At the PBEsol ΔSCF on r²SCAN geometries level, Pb on In's site in bixbyite In2O3 [Ia-3] (charge +1, on the In site with 6 O at 2.13 to 2.23 Å, atom: In with 6 O at 2.11 to 2.26 Å, 3.4 Å from the defect) (remark: such values missed their lab check, which had only other elements) shows an In 3d core-level shift relative to the same site in the perfect crystal of 0.39 eV and an In 3d core-level binding energy shift relative to the average over In sites in the perfect crystal of 0.41 eV.